Computed values

According to r2SCAN+U, Sr2CrO3 [Cmcm] has a calculated density of 4.87 g/cc.
According to r2SCAN+U, ZnMn2FeO4 [Cmmm] has a calculated density of 5.81 g/cc and a decomposition energy (negative if stable) of 53 meV/atom.
At the r²SCAN level, Sr2NiTeO6 [I4/m] shows a calculated density of 6.15 g/cc, a decomposition energy (negative if stable) of -35 meV/atom and an energy of cohesion of 4.89 eV atom⁻¹. As measured, Sr2NiTeO6 (monoclinic distorted perovskite, C2/m) has a density of 6.15 g/cm³ (X-ray density, X-ray diffraction).
According to r²SCAN, CaNi2Al5 [Immm] has a calculated density of 3.65 g/cc, a decomposition energy (negative if stable) of 25 meV/atom, an energy of cohesion of 4.18 eV atom⁻¹ and a total density of states (TDOS) at E_F of 0.33 per eV per atom.
According to r²SCAN, Mg2(SO4)(TeO3) [P1] has a calculated density of 3.51 g/cc and an energy of cohesion of 4.57 eV atom⁻¹.
According to r²SCAN, Rb2AgO2 [C2/m] (treated as non-magnetic) has a calculated density of 4.97 g/cc and an energy of cohesion of 2.90 eV atom⁻¹.
According to r²SCAN, Sc2Sb [P4/nmm] has a calculated density of 5.04 g/cc, a decomposition energy (negative if stable) of -34 meV/atom, an energy of cohesion of 4.43 eV atom⁻¹ and a total density of states (TDOS) at E_F of 0.62 per eV per atom.
At the r2SCAN+rVV10 level, bcc Ta shows a calculated density of 16.80 g/cc, an energy of cohesion of 8.34 eV atom⁻¹ and a total density of states (TDOS) at E_F of 1.212 per eV per atom. In experiments on Ta (Im-3m), the density is 16.6 g/cm³ (bulk) and the cohesive energy is 186.8 kcal/mol (298 K).
At the r2SCAN+rVV10 level, Cs4AgCl3 [Pm-3m] shows a calculated density of 3.57 g/cc, a decomposition energy (negative if stable) of 106 meV/atom and an energy of cohesion of 2.93 eV atom⁻¹.
At the GGA-PBE level, KBiO3 [R-3] shows a calculated density of 5.49 g/cc, a decomposition energy (negative if stable) of -59 meV/atom and an energy of cohesion of 3.72 eV atom⁻¹.
At the r²SCAN level, Rb2Sr2Ir2O9 [P-3m1] shows a calculated density of 6.69 g/cc, a decomposition energy (negative if stable) of 7 meV/atom and an energy of cohesion of 4.67 eV atom⁻¹.
At the r²SCAN level, LaScF6 [Fm-3m] shows a calculated density of 2.99 g/cc, a decomposition energy (negative if stable) of 98 meV/atom and an energy of cohesion of 5.94 eV atom⁻¹.